- η-diiron carbide: GGA-PBEsol λ_ep (minority spin) 0.76, transport EPC parameter in the minority spin channel 0.83
- rhombohedral SnHfO3 in R-3, 300 K: r2SCAN+rVV10 median phonon MFP for thermal transport 160 nm, κ-weighted median phonon speed 2.8 km/s, thermal-conductivity-weighted median phonon lifetime 63 ps
- triclinic Hf7CeO16 in P1, holes in the valence band: HSE06 with spin–orbit coupling maximum S²σ/τ at 300 K 8.7 ×10¹⁰ W/(m K² s), maximum S²σ/τ at 600 K 16 ×10¹⁰ W/(m K² s), maximum S²σ/τ at 900 K 17 ×10¹⁰ W/(m K² s)
- Cs2Cu3TiF12 in P21/c: r²SCAN √⟨u_a²⟩ of Ti at 298 K 0.095 Å, √⟨u_b²⟩ of Ti at 298 K 0.116 Å, u_rms,∥c(Ti, 298 K) 0.110 Å, √⟨u_a²⟩ of F at 298 K 0.156 Å, √⟨u_b²⟩ of F at 298 K 0.149 Å, u_rms,∥c(F, 298 K) 0.146 Å
- rhombohedral ordered Ga0.5Al0.5O in R-3m, holes in the valence band: HSE06 with spin–orbit coupling Seebeck coefficient α for a doping density of 1e+18/cm³ at 600 K 102 uV/K, Seebeck coefficient α for a doping density of 1e+19/cm³ at 600 K 124 uV/K, Seebeck coefficient α for a doping density of 1e+20/cm³ at 600 K 64 uV/K
- cubic ordered W0.5Mo0.5 in Fd-3m: r²SCAN mean CLTE (100 K) 2.8 ppm/°C, mean CLTE (200 K) 4.2 ppm/°C, mean CLTE (300 K) 4.6 ppm/°C, mean CLTE (400 K) 4.7 ppm/°C, mean CLTE (500 K) 4.8 ppm/°C, mean CLTE (700 K) 4.9 ppm/°C
- monoclinic lanthanum oxyorthosilicate in C2/c, holes in the valence band: HSE06 with spin–orbit coupling Seebeck coefficient α for a doping density of 1e+18/cm³ at 300 K 637 uV/K, Seebeck coefficient α for a doping density of 1e+19/cm³ at 300 K 439 uV/K, Seebeck coefficient α for a doping density of 1e+20/cm³ at 300 K 246 uV/K, Seebeck coefficient α for a doping density of 1e+21/cm³ at 300 K 73 uV/K
- cubic ZrHfSr2O6 in Fm-3m: r²SCAN (remark: has imaginary modes) high-frequency dielectric constant 4.14, real part of the refractive index 2.03, refractive index anisotropy (Δn) 0.000, below-gap reflectance 0.116, electronic contribution to the polarizability 17.2 Å³ per formula unit, ω_LO,max 762 cm⁻¹